Simulation summary

orthorhombic copper nickel oxide Cu<sub>2</sub>NiO<sub>3</sub> (space group Pmmn) by r2SCAN (remark: not the ground state) → electronic DOS in a window of about ±0.4 eV centered on the Fermi energy 0.365 states/eV per atom, spin polarization around the Fermi energy 9.47 %, largest on-site spin moment 1.629 Bohr magnetons